{"compound": "hydroxylated α-cristobalite SiO2(101) (single silanols, 4.9 OH/nm²)", "system": "C atom (bonded to 3 H and Ga; one of 3 alike) of intact adsorbed GaMe3, adsorbed at an areal density of 0.61/nm²", "method": "r2SCAN ΔSCF on r2SCAN+rVV10 geometries", "remark": "its lab check passed, but had no case like this", "carbon 1s ionisation energy referred to the adsorbate-free surface's vacuum level after calibration against a single measured line [eV]": 288.81}